Calculated properties

[DD-PBE0 on HSE06 geometries] wurtzite GaN (P63mc), Li on Ga's site next to interstitial H, charge 0, spin 1/2, about Cs symmetry, nucleus: Ga with 4 N at 1.93 to 1.98 Å and 1 Li at 2.69 Å, 1.98 Å from the atom with the most spin: CQ(⁶⁹Ga) = 20.1 MHz, Voronoi spin population of the atom = -0.003 electrons
[DD-PBE0 on HSE06 geometries] monoclinic Ga2O3, substitutional As impurity at the Ga site, charge +1, spin 1/2, on the Ga site with 4 O at a mean 1.84 Å, about Cs symmetry, nucleus: Ga with 6 O at 1.93 to 2.07 Å, 3.35 Å from the atom with the most spin, mean of 2 alike (remark: this charge is never the stable one): CQ(⁶⁹Ga) = 11.2 MHz, Voronoi spin population of the atom = 0.004 electrons